Computed values

compound; space group; system; functional; calculated band gap [eV]
C3Hf2OZr2; R-3m, #166; at 5 GPa; HISS+SOC; 0.0
Se10V4Zr; P-3m1, #164; -; HSE06; 0.0
GePb7Sn8; P-4, #81; -; SCAN; 0.0
rhombohedral CdO4U; -; -; mBEEF; 2.2
CsAg2PS4; I-42m; -; PBEsol; 1.1
C18H4F4N4Te4; P-1, #2; -; r²SCAN+D3(BJ); 1.3
C2NbZr; P-3m1, #164; -; r²SCAN+SOC; 0.0
BaHfSn2O6; P4mm; -; r²SCANh; 3.9